Simulation summary

formula; space group; system; theory; remark; result
a-Y2Si2O7; -; reaction Si-O + H2O → Si-OH + H-O of one molecule with one Si-O bond, one scissile bond (1.62 Å, chosen for a low TS), attacked Si center bound to 4 O, leaving-group O to 1 Si and 2 Y at 94° and 126° to the scissile bond; PBE0-D3(BJ) on r2SCAN+rVV10 geometries; "a learned potential made the glass; the attacked bond doesn't fully break"; "calculated zone-centre energy gap of the cell at the reaction's saddle point 6.53 eV; calculated cell bandgap at the Γ point after the reaction 6.59 eV"
pristine (111) facet of Pt; -; ordered monolayer of the thiol C18H38S (R-SH → RS* + ½ H2, R = octadecyl), areal density 5 nm⁻², 1-molecule supercell; rev-vdW-DF2; "this kind of calculation missed its lab check; such tilts were far too large"; inclination of the molecular tails to the surface normal 32 degrees
C9La7Os4; C2/m; structure optimized with r2SCAN, axes chosen so that a > c > b; DFT (r2SCAN); -; product of bulk resistivity and electron mean free path ρ_0λ (constant λ, conductivity averaged over directions) 61.9 ×10⁻¹⁶ Ω m²
the gas-phase reaction GaHMe2 → GaMe2 + H; -; -; a collision-limit estimate on ωB97M(2)//PBE0-D3(BJ); not checked against measurements; "upper-bound log10 k(p→∞) at 200 °C, with k in s⁻¹ -20.8; upper-bound log10 k(p→∞) at 300 °C, with k in s⁻¹ -14.2; upper-bound log10 k(p→∞) at 400 °C, with k in s⁻¹ -9.6"
O vacancy near the interface of HfO2/SiO2 on Si(110); -; SiO2 side of interface 1 between the upper Si(110) surface and amorphous SiO2, depth 2.5 Å, site coordinated to 2 Si; TASK; "one site in one model; shallow levels aren't counted"; equilibrium charge state for any Fermi level position in the Si gap 0.00 e
the reaction AlH2(N(CH3)2)* → AlH(N(CH3)2)* + H* on Al-terminated RuAl(100); -; -; optB88-vdW//rev-vdW-DF2; this method puts whole depositions too far uphill; Δ_rE for separately adsorbed species 0.49 eV
gas-phase reaction Rh(CH2CHCH2)3 → Rh(CH2CHCH2)2 + CH2CHCH2; -; -; optB88-vdW//PBE0-D3(BJ); not checked against measurements; reaction enthalpy at 298 K 225.0 kJ mol⁻¹
amorphous oxide of In and Zn in the atomic ratio 5:1; -; "In atom (neighbours O at 2.14, 2.17, 2.30 and 2.33 Å; nearest metal Zn at 2.86 Å; 2.98 Å from the defect) with the most spin in its sphere at an O vacancy (charge +1; the missing O was bonded to 3 In; nearest metals In at 2.3 Å, In at 2.4 Å, In at 2.8 Å, In at 3.0 Å and In at 3.2 Å)"; DFT (r2SCAN); "not checked against measurements; a learned potential made the glass; it may ionize in a larger cell; this method's Ga and In couplings were 30 to 70% too small in two measured radicals; the isotropic part lacks core polarization; this form is never the stable one in HSE06"; "isotropic hyperfine constant A_iso of ¹¹⁵In 4020 MHz; weakest principal hyperfine coupling to the indium-115 nucleus 3960 MHz; principal value of A(¹¹⁵In) with the second-largest magnitude 3962 MHz; A_max(¹¹⁵In) (hyperfine principal value of largest magnitude) 4137 MHz"
clean Si(100)-p(2×2) with buckled dimers; -; "C atom (in CH3; bonded to 3 H, and to Si of the surface) of reacted GaMe3 (split into C2H6Ga (on Si) and CH3 (on Si)), θ = 0.85 nm⁻²"; r2SCAN ΔSCF on r2SCAN+rVV10 geometries; "its lab check passed, but had no case like this; other products may be lower"; C 1s XPS peak position on a binding-energy scale zeroed at the adsorbate-free surface's vacuum level and calibrated with one measured line 288.87 eV
SiH(CH3)3 + Si2H6 → SiH2(CH3)2 + CH3SiH2SiH3 (gas-phase ligand exchange); -; -; transition-state theory with Eckart tunneling on PW6B95-D3(BJ)//ωB97X-D3(BJ); not checked against measurements; "decadic logarithm of the reaction rate constant in cm³ per molecule per second at 100 °C in the high-pressure limit -53.9; decadic logarithm of the reaction rate constant in cm³ per molecule per second at 200 °C in the high-pressure limit -45.7; decadic logarithm of the reaction rate constant in cm³ per molecule per second at 300 °C in the high-pressure limit -40.3; decadic logarithm of the reaction rate constant in cm³ per molecule per second at 400 °C in the high-pressure limit -36.5"
initially clean cubic TaN(100) after adsorption of 7.8 Cl atoms per nm²; -; removal of one surface atom as TaCl(g), 0.77 nm^2 surface supercell; rev-vdW-DF2//r2SCAN+rVV10; "not checked against measurements; an upper bound; r2SCAN+rVV10's magnetism here may be an artefact; the starting surface has a lower form"; lowest removal energy found among the sites, with any ligands supplied by the surface 8.10 eV
gaseous CH2F2; -; name: difluoromethane; ωB97X-D3(BJ); -; "net Hirshfeld charge on the C atom 0.11 e; per-atom H Hirshfeld charge 0.06 e; per-atom F Hirshfeld charge -0.11 e"
AlMo3; Pm-3n; off-center F on Al's site; RPBE; not checked against measurements; "E_f − E_f,min for F sites, Mo-rich limit bounded by zero native defect formation energy 0.00 eV; E_f − E_f,min for F sites, Al-rich limit bounded by zero native defect formation energy 1.76 eV; ΔE_f relative to the most stable F site (midpoint chemical potentials) 0.50 eV"
Bi_2 on clean α-Al2O3(0001); -; best structure from the search, no reaction with the substrate; DFT-PBEsol; "the same calculation in r2SCAN+rVV10 missed its lab check; the flat form isn't level"; "energy gain per atom on clustering of isolated adatoms (positive if clustering is favourable) 1.10 eV; dissociation energy for loss of one atom as an isolated adatom 2.20 eV; average binding energy per atom of the supported cluster, free-atom reference (positive = bound) 2.10 eV"
amorphous silicon oxyfluoride (SiOF) whose F atomic fraction is 7% (represented by Si36F8O68); -; one He atom; PBE0-D3(BJ) on r2SCAN+rVV10 geometries; "not checked against measurements; the glass is a bond-switching model"; ΔE_sol (free gas → lowest-energy site, negative if exothermic, median over 5 cells) -0.05 eV
Al7N8Sc; Cm; Ti_Al center, ordered alloy, Wyckoff position 2a, coordinated by 4 N at an average distance of 1.91 Å; G0W0 from r2SCAN + r2SCAN relaxation energies; "less sure for a partly filled d or f shell; the host's gap may be too narrow; not converged with the cell's size; not checked against measurements"; charge-state transition level (0/+) referenced to the VBM 3.90 eV
amorphous SiO2 surface with 4.1 OH groups per nm²; -; "band of the Si-O stretch of OH bonded to Si (mixed with the motion of the slab's own bonds; the lower in wavenumber of 2 such; one mode per cell) at the reacting site before the step O-H* + SiH2I2 → O-SiH2I* + HI, supercell cross-section 1.5 nm²"; DFT-PBEsol; one small patch, and a learned potential made the glass; average length of the stretching bonds 1.646 angstrom
gaseous PtBr2(CO)⁺; -; doublet, cation of: dibromo(carbonyl)platinum; ωB97X-D3(BJ); -; "net Hirshfeld charge on the Pt atom 0.54 e; per-atom Br Hirshfeld charge 0.10 e; charge on the carbonyl ligand from Hirshfeld population analysis 0.26 e; Hirshfeld atomic spin population of platinum 0.34; Hirshfeld spin population per Br atom 0.34; unpaired spin population on the carbon monoxide ligand from Hirshfeld analysis -0.01"
hafnium zirconate; Pc; Cu_Hf center, polar orthorhombic phase, Hf and Zr in alternate (001) planes, charge -1, spin 1, about C1 symmetry, nucleus: O with 1 Cu at 1.93 Å and 2 Zr at 2.04 to 2.16 Å, 1.93 Å from the atom with the most spin; r2SCAN on HSE06 geometries; in a test radical the isotropic part was over 25% off the all-electron value; "isotropic hyperfine parameter a for ¹⁷O -33.4 MHz; ¹⁷O anisotropic HFCC A_aniso (A∥ = A_iso + 2A_aniso) -20.6 MHz"
the reaction CH2C(CH2)N* → CH2CN* + CH2* on Cu(111); -; -; r2SCAN+rVV10//rev-vdW-DF2; the same calculation in rev-vdW-DF2 missed its lab check; activation barrier relative to the adsorbed reactant 1.25 eV
unsupported MgO(110) film (NaCl structure, Fm-3m, 12 cation layers); -; before adsorption; r2SCAN+rVV10; "not checked against measurements; the k-mesh can miss a band edge"; electron affinity measured from the bulk E_C to the mean of the two surface vacuum levels 0.09 eV
gaseous SiMe3(NiPr2)⁺; -; doublet, cation of: (diisopropylamino)trimethylsilane; ωB97X-D3(BJ); -; widest angle at silicon between Si–C and Si–N bonds 113 degrees
gaseous BMeBr; -; name: bromo(methyl)boron; ωB97X-D3(BJ); -; "zero-point energy correction 1.062 eV; ω_min (harmonic) 62 cm-1; highest harmonic vibrational frequency 3153 cm-1"
amorphous Si3N4 with 4.3 NH2 and 4.3 NH per nm²; -; "(benzene)(1,3-cyclohexadiene)ruthenium adsorbed on a full inhibitor layer of acetylacetone (enol) (bound by Hacac + NH2* → C5H7O2* + NH3; 3.4 per nm²), 1.16 nm² cell"; rev-vdW-DF2//r2SCAN+rVV10; "not checked against measurements; one patch of a glass that a learned potential made; the slab has a lower form"; molecular ΔE_ads (negative for binding) -0.54 eV
interstitial O atom in the vicinity of the SiO2/Si3N4 interface; -; within amorphous Si3N4, 2.4 Å off interface 1, attached to 2 Si in charge state q = 0, to 2 Si in charge state q = -2; HISS; "one site in one model; the same calculation in HSE06 missed its lab check"; U_eff = E(q+1) + E(q−1) − 2E(q) at q = -1 -0.92 eV
slab model of the monoclinic ZrO2 (110) surface (P21/c, free-standing, 16 cation layers); -; before adsorption; r2SCAN+rVV10; not checked against measurements; "average Bader charge on the cations of cation plane 1, counting inwards from the surface (mean of the two sides) 2.59 e; average Bader charge on the cations of cation plane 2, counting inwards from the surface (mean of the two sides) 2.65 e; average Bader charge on the cations of cation plane 3, counting inwards from the surface (mean of the two sides) 2.67 e; average Bader charge on the cations of cation plane 4, counting inwards from the surface (mean of the two sides) 2.67 e; average Bader charge on the cations of cation plane 5, counting inwards from the surface (mean of the two sides) 2.67 e; average Bader charge on the cations of cation plane 6, counting inwards from the surface (mean of the two sides) 2.67 e"
cleavage of the Si–O bond by the oxygen atom of NH2OH in a Si(OSiH3)(OH)2-OSiH3 cluster representing SiO2 in water; -; 1 M etchant, 3 more waters treated explicitly, associative channel; ωB97M-V/C-PCM//B3LYP-D4; this method missed its lab check; "Gibbs energy of activation at 25 °C taken as the largest increase from the reactants or any preceding minimum 97.7 kJ mol⁻¹; log10 of the reaction rate per bond in 1/s from the Eyring equation at 25 °C with 1 M etchant -4.3"
polar orthorhombic (Pca21) ZrO2 with Gd on 12.5% of the cation sites and compensating vacancies on 3.12% of the O sites; -; stress-free, one quasi-random Zr28Gd4O62 cell; HSE06 on r2SCAN+rVV10 geometries; "not checked against measurements; a more distorted form of the stress-free polar phase is lower; 4f levels left out"; calculated bandgap (counting any defect levels) 5.01 eV
clean C54-TiSi2(001) surface; -; "reaction Ru(EtCp)(NC4H4) → C11H12NRu* + H* (by C-H scission; Ru(EtCp)(NC4H4) = (ethylcyclopentadienyl)(pyrrolyl)ruthenium), simulation cell cross-section 1.57 nm²"; rev-vdW-DF2//r2SCAN+rVV10; "r2SCAN+rVV10 missed its lab check on barriers; its electronic state is in doubt; the slab has a lower form"; ΔE‡ relative to the separated reactants -3.28 eV
bare W(110); -; "reaction HfCp2Me2 → Hf(C5H5)2Me* + Me* (HfCp2Me2 = bis(cyclopentadienyl)dimethylhafnium) at a full inhibitor layer of trimethoxy(propyl)silane (bound by Si(nPr)(OMe)3 → SiC5H13O2* + CH2O* + ½ H2; 2.0 per nm²), 1.48 nm² cell, gas at 10 Pa"; transition-state theory on r2SCAN+rVV10; "not checked against measurements; a product has no bond to the surface, and might desorb; an unconfirmed saddle; the inhibitors move aside, over an unknown barrier; with estimated vibrations"; log k_b (base 10, backward reaction, s⁻¹) at 250 °C 0.5
substitutional Zr on the Ti site at the 180° domain wall lying in the (110) plane of tetragonal PbTiO3; -; a and b constrained to SrTiO3 substrate values, total defect charge q = 0, defect at x, y, z = (0.5, 0.5, 0.5) in the non-polar parent phase cell, one per 91 Å² of wall area; r2SCAN on r2SCAN+rVV10 geometries; not checked against measurements; "defect-to-DW binding energy (positive means attraction) 0.091 eV; abs(ΔE) between the two domains 0.000 eV"
zincblende boron monophosphide; -; Sn_B center, 1E20 defects/cc, defect charge +1, free-carrier scattering off; r2SCAN + T-matrix and Boltzmann transport; this method missed its lab check on dopants that give free carriers; "mean phonon-defect scattering rate at 1.5 THz (force-constant perturbation only) 0.032 ns⁻¹; mean phonon-defect scattering rate at 2 THz (force-constant perturbation only) 0.10 ns⁻¹; mean phonon-defect scattering rate at 3 THz (force-constant perturbation only) 0.58 ns⁻¹; mean phonon-defect scattering rate at 4 THz (force-constant perturbation only) 2.2 ns⁻¹; mean phonon-defect scattering rate at 6 THz (force-constant perturbation only) 33 ns⁻¹; mean phonon-defect scattering rate at 8 THz (force-constant perturbation only) 130 ns⁻¹"